one added water molecule (whole or as two hydroxyls) in amorphous InGaZnO4 (cooled at 3 K/ps), at a site beside a void where it rests at charge 0 as two hydroxyls, with O bonded to Ga at 1.91 Å, Zn at 2.01 Å, Zn at 2.09 Å, and O bonded to Ga at 2.01 Å, In at 2.26 Å by r2SCAN meta-GGA (remark: a learned potential made the glass; not checked against measurements, and a related check on crystals missed; one site in one model) -> energy as two hydroxyls less that as the whole molecule -1.22 eV
wurtzite GaN, Cr replacing Ga by r2SCAN meta-GGA -> local moment on the Cr atom (charge 0, in its PAW sphere) 2.52 μB
C2H6(ads) → 2 CH3(ads) on Rh(211) by r²SCAN+rVV10//rev-vdW-DF2 (remark: not checked against measurements; the slab's lower magnetic state isn't used) -> reaction energy (each species adsorbed separately) -0.36 eV
OH-terminated α-cristobalite SiO2(101) with 4.9 single Si-OH groups per nm², band of the O-H stretch of weakly hydrogen-bonded OH bonded to Si (4 modes per cell), 1.6 nm² surface cell by DFT (PBEsol) -> mean length of the stretching bonds 0.985 Å